| compound | symmetry | system | theory | result |
|---|---|---|---|---|
| Hf3K2S3Se3 | Cm | wavelength: 633, thickness: 10 | r²SCAN+rVV10 | CIELAB b* -18; C* 19; solar absorption efficiency of a flat surface 66 %; daylight transmission through a film of thickness 10 nm 82 %; width of the photon-energy interval showing hyperbolic behaviour 1.10 eV |
| NbNiP8 | P-31c | wavelength: 633, thickness: 10 | GGA-PBEsol | CIELAB b* 2; C* 3; solar absorption efficiency of a flat surface 44 %; daylight transmittance at a film thickness of 10 nm 20 %; width of the photon-energy interval showing hyperbolic behaviour 0.00 eV; reflectivity difference ΔR between polarisations at λ = 633 nm 0 points |
| cubic perovskite BaNbO3 | Pm-3m | wavelength: 633, thickness: 10 | GGA-PBEsol | CIELAB b* 11; C* 58; solar absorption efficiency of a flat surface 41 %; daylight transmittance at a film thickness of 10 nm 95 %; width of the photon-energy interval showing hyperbolic behaviour 0.00 eV; reflectivity difference ΔR between polarisations at λ = 633 nm 0 points |
| Hf2N2S3Sc2 | R-3m | wavelength: 633, thickness: 10 | r²SCAN | CIELAB b* 25; C* 25; solar absorption efficiency of a flat surface 60 %; daylight transmittance at a film thickness of 10 nm 65 %; width of the photon-energy interval showing hyperbolic behaviour 0.92 eV; reflectivity difference ΔR between polarisations at λ = 633 nm 32 points |
| hafnium phosphide | P63/mmc | wavelength: 633, thickness: 10 | r²SCAN | CIELAB b* 3; C* 4; solar absorption efficiency of a flat surface 49 %; daylight transmittance at a film thickness of 10 nm 36 %; width of the photon-energy interval showing hyperbolic behaviour 0.00 eV; reflectivity difference ΔR between polarisations at λ = 633 nm 4 points |
| Mg3Pd3SnSb2 | P3m1 | wavelength: 633, thickness: 10 | GGA-PBEsol | CIELAB b* -6; C* 49; solar absorption efficiency of a flat surface 32 %; daylight transmittance at a film thickness of 10 nm 75 %; width of the photon-energy interval showing hyperbolic behaviour 0.00 eV; reflectivity difference ΔR between polarisations at λ = 633 nm 4 points |
| Sr2Mg17 | R-3m | wavelength: 350, thickness: 10 | GGA-PBEsol | CIELAB b* 0.00; C* 0.00; solar absorption efficiency of a flat surface 17 %; daylight transmittance at a film thickness of 10 nm 28 %; width of the photon-energy interval showing hyperbolic behaviour 0.00 eV; reflectivity difference ΔR between polarisations at λ = 350 nm 1 points |
| rock-salt hafnium nitride | - | wavelength: 633, thickness: 10 | r²SCAN | CIELAB b* 5; C* 5; solar absorption efficiency of a flat surface 8 %; daylight transmission through a film of thickness 10 nm 59 %; width of the photon-energy interval showing hyperbolic behaviour 0.00 eV |
| BHfI2Zr | P3m1 | wavelength: 633, thickness: 10 | r²SCAN | CIELAB b* -4; C* 13; solar absorption efficiency of a flat surface 65 %; daylight transmission through a film of thickness 10 nm 70 %; width of the photon-energy interval showing hyperbolic behaviour 0.61 eV |
| CuZr2 | I4/mmm | wavelength: 633, thickness: 10 | GGA-PBE | CIELAB b* 2; C* 6; solar absorption efficiency of a flat surface 37 %; daylight transmission through a film of thickness 10 nm 16 %; width of the photon-energy interval showing hyperbolic behaviour 0.00 eV |
| B2RuSc | Pnma | wavelength: 633, thickness: 10 | r²SCAN | CIELAB b* 5; C* 5; solar absorption efficiency of a flat surface 48 %; daylight transmittance at a film thickness of 10 nm 23 %; width of the photon-energy interval showing hyperbolic behaviour 0.00 eV; reflectivity difference ΔR between polarisations at λ = 633 nm 13 points |
| LuRh3 | Pm-3m | wavelength: 633, thickness: 10 | GGA-PBEsol | CIELAB b* 6; C* 6; solar absorption efficiency of a flat surface 27 %; daylight transmission through a film of thickness 10 nm 22 %; width of the photon-energy interval showing hyperbolic behaviour 0.00 eV |
| BaMg2Sn2 | P4/nmm | wavelength: 633, thickness: 10 | r²SCAN+rVV10 | CIELAB b* -7; C* 8; solar absorption efficiency of a flat surface 49 %; daylight transmittance at a film thickness of 10 nm 22 %; width of the photon-energy interval showing hyperbolic behaviour 0.83 eV; reflectivity difference ΔR between polarisations at λ = 633 nm 14 points |
| AgBrI | Cm | wavelength: 700, thickness: 10 | r²SCAN | CIELAB b* 14; C* 15; solar absorption efficiency of a flat surface 58 %; daylight transmittance at a film thickness of 10 nm 77 %; width of the photon-energy interval showing hyperbolic behaviour 1.25 eV; reflectivity difference ΔR between polarisations at λ = 700 nm 49 points |
| Ba3Ge3H2 | C2/m | wavelength: 633, thickness: 10 | r²SCAN+rVV10 | CIELAB b* -1; C* 2; solar absorption efficiency of a flat surface 66 %; daylight transmission through a film of thickness 10 nm 45 %; width of the photon-energy interval showing hyperbolic behaviour 0.57 eV |
| PtSr2 | Fm-3m | wavelength: 633, thickness: 10 | GGA-PBEsol | CIELAB b* 38; C* 40; solar absorption efficiency of a flat surface 44 %; daylight transmission through a film of thickness 10 nm 48 %; width of the photon-energy interval showing hyperbolic behaviour 0.00 eV |
| CCd6Sc2Sn | R-3m | wavelength: 532, thickness: 10 | GGA-PBEsol | CIELAB b* 2; C* 2; solar absorption efficiency of a flat surface 17 %; daylight transmittance at a film thickness of 10 nm 19 %; width of the photon-energy interval showing hyperbolic behaviour 0.00 eV; reflectivity difference ΔR between polarisations at λ = 532 nm 0 points |
| AgAl2 | I4/mmm | wavelength: 4000, thickness: 10 | GGA-PBEsol | CIELAB b* -2; C* 3; solar absorption efficiency of a flat surface 15 %; daylight transmittance at a film thickness of 10 nm 14 %; width of the photon-energy interval showing hyperbolic behaviour 0.00 eV; reflectivity difference ΔR between polarisations at λ = 4000 nm 0 points |
| Ca2PdSr | Cmcm | wavelength: 532, thickness: 10 | GGA-PBEsol | CIELAB b* 17; C* 17; solar absorption efficiency of a flat surface 37 %; daylight transmittance at a film thickness of 10 nm 51 %; width of the photon-energy interval showing hyperbolic behaviour 0.00 eV; reflectivity difference ΔR between polarisations at λ = 532 nm 10 points |
| SrPtAs | P63/mmc | wavelength: 633, thickness: 10 | GGA-PBEsol | CIELAB b* 17; C* 19; solar absorption efficiency of a flat surface 48 %; daylight transmission through a film of thickness 10 nm 61 %; width of the photon-energy interval showing hyperbolic behaviour 0.71 eV |
| LiO3W | R3c | wavelength: 633, thickness: 200 | GGA-PBEsol | CIELAB b* 49; C* 57; solar absorption efficiency of a flat surface 44 %; daylight transmittance at a film thickness of 200 nm 15 %; width of the photon-energy interval showing hyperbolic behaviour 0.07 eV; reflectivity difference ΔR between polarisations at λ = 633 nm 34 points |
| CaSn | Cmmm | wavelength: 555, thickness: 10 | GGA-PBEsol | CIELAB b* 4; C* 5; solar absorption efficiency of a flat surface 40 %; daylight transmittance at a film thickness of 10 nm 31 %; width of the photon-energy interval showing hyperbolic behaviour 0.21 eV; reflectivity difference ΔR between polarisations at λ = 555 nm 11 points |
| Ag3ClCs2 | P-3m1 | wavelength: 633, thickness: 10 | r²SCAN | CIELAB b* 21; C* 22; solar absorption efficiency of a flat surface 41 %; daylight transmittance at a film thickness of 10 nm 88 %; width of the photon-energy interval showing hyperbolic behaviour 1.47 eV; reflectivity difference ΔR between polarisations at λ = 633 nm 65 points |
| ZrCl3 | P63/mcm | wavelength: 633, thickness: 10 | r²SCAN | CIELAB b* 42; C* 42; solar absorption efficiency of a flat surface 69 %; daylight transmission through a film of thickness 10 nm 98 %; width of the photon-energy interval showing hyperbolic behaviour 2.02 eV |
| Cu2MgSc | Fm-3m | wavelength: 250, thickness: 10 | GGA-PBEsol | CIELAB b* 2; C* 3; solar absorption efficiency of a flat surface 33 %; daylight transmittance at a film thickness of 10 nm 44 %; width of the photon-energy interval showing hyperbolic behaviour 0.00 eV; reflectivity difference ΔR between polarisations at λ = 250 nm 0 points |
| CaHg2Sr2 | I4/mmm | wavelength: 633, thickness: 10 | GGA-PBEsol | CIELAB b* 2; C* 5; solar absorption efficiency of a flat surface 32 %; daylight transmittance at a film thickness of 10 nm 48 %; width of the photon-energy interval showing hyperbolic behaviour 0.00 eV; reflectivity difference ΔR between polarisations at λ = 633 nm 7 points |
| Cs4Ag3Cl3 | R-3m | wavelength: 633, thickness: 10 | r²SCAN | CIELAB b* 61; C* 63; solar absorption efficiency of a flat surface 54 %; daylight transmittance at a film thickness of 10 nm 93 %; width of the photon-energy interval showing hyperbolic behaviour 1.57 eV; reflectivity difference ΔR between polarisations at λ = 633 nm 42 points |
| In3LiMg2 | Pmma | wavelength: 250, thickness: 10 | GGA-PBEsol | CIELAB b* 0.00; C* 0.00; solar absorption efficiency of a flat surface 15 %; daylight transmittance at a film thickness of 10 nm 19 %; width of the photon-energy interval showing hyperbolic behaviour 0.00 eV; reflectivity difference ΔR between polarisations at λ = 250 nm 4 points |
| HfNi4P2 | P42/mnm | wavelength: 633, thickness: 10 | GGA-PBEsol | CIELAB b* 1; C* 2; solar absorption efficiency of a flat surface 44 %; daylight transmittance at a film thickness of 10 nm 35 %; width of the photon-energy interval showing hyperbolic behaviour 0.00 eV; reflectivity difference ΔR between polarisations at λ = 633 nm 3 points |
| CCd6SnTa2 | R-3m | wavelength: 532, thickness: 10 | GGA-PBEsol | CIELAB b* 2; C* 4; solar absorption efficiency of a flat surface 20 %; daylight transmittance at a film thickness of 10 nm 16 %; width of the photon-energy interval showing hyperbolic behaviour 0.00 eV; reflectivity difference ΔR between polarisations at λ = 532 nm 2 points |
| BaSr | Pm-3m | wavelength: 633, thickness: 10 | r²SCAN | CIELAB b* 12; C* 12; solar absorption efficiency of a flat surface 39 %; daylight transmittance at a film thickness of 10 nm 58 %; width of the photon-energy interval showing hyperbolic behaviour 0.00 eV; reflectivity difference ΔR between polarisations at λ = 633 nm 0 points |
| K2Ag3BH4 | P3m1 | wavelength: 633, thickness: 10 | r²SCAN | CIELAB b* 5; C* 6; solar absorption efficiency of a flat surface 37 %; daylight transmittance at a film thickness of 10 nm 92 %; width of the photon-energy interval showing hyperbolic behaviour 2.36 eV; reflectivity difference ΔR between polarisations at λ = 633 nm 75 points |